F-43m ZnS(110) on R-3m Sb2Te2Se(0001) | r²SCAN+rVV10 | interfacial work of separation 0.26 J/m2 | smallest cross-interface atomic separation 3.49 angstrom | interface dipole 0.24 eV
Pm-3m NiAl(110) on F-43m GaSb(110) | r²SCAN+rVV10 (remark: this method failed a lab check: work of separation) | interfacial work of separation 1.39 J/m2
MgAu(110) grown on Cu2GeS3(010) | r²SCAN+rVV10 (remark: this method failed a lab check: work of separation) | interfacial work of separation 1.21 J/m2
PtAl(111) grown on Tl2BeF4(100) | r²SCAN+rVV10 (remark: this method failed a lab check: work of separation) | interfacial work of separation 1.00 J/m2